{"formula": "Al3RhMg3Si2", "sg": "P-62m, No. 189", "xc": "DFT-LDA", "heat of formation [eV per atom]": -0.36}
{"formula": "InHgCsBr6", "sg": "P312, No. 149", "xc": "MS-B86bl", "heat of formation [eV per atom]": -0.93}